{"compound": "an isolated pair of neutral Cr and I atoms", "system": "lowest electronic state found", "method": "scalar-relativistic r2SCAN", "energy spacing of the two most stable electronic configurations identified at an interatomic distance of 1.4 Å [eV]": 0.86, "energy spacing of the two most stable electronic configurations identified at an interatomic distance of 1.5 Å [eV]": 0.70, "energy spacing of the two most stable electronic configurations identified at an interatomic distance of 1.6 Å [eV]": 0.82}